Compound & System & Method & Remark & Isotropic ¹¹⁵In hyperfine coupling a [MHz] & Axial ¹¹⁵In hyperfine coupling b (A∥ = a + 2b) [MHz] \\
\hline
bixbyite diindium trioxide & complex formed by an Al-on-In substitution and a Mo-on-In substitution, charge +2, spin 1/2, on the In site with 6 O at a mean 2.18 Å and the In site with 6 O at a mean 2.19 Å, about C1 symmetry, nucleus: In with 6 O at 2.11 to 2.28 Å, 3.38 Å from the atom with the most spin & DD-PBE0 on HSE06 geometries & the isotropic part lacks core polarization & 220 & 5.34 \\